First-principles data

r²SCAN+rVV10 run on SiC3 (Pnnm) finished: rigidity modulus = 134 GPa, modulus of elasticity in tension = 337 GPa
DFT-r2SCAN run on Hf4AlC2 (Cmcm) finished: rigidity modulus = 115 GPa, modulus of elasticity in tension = 280 GPa
DFT-r2SCAN run on Sc2SbSe (Pmmn) finished: rigidity modulus = 48 GPa, modulus of elasticity in tension = 119 GPa
DFT-r2SCAN run on KTeOF3 (P21) finished: rigidity modulus = 7 GPa, modulus of elasticity in tension = 19 GPa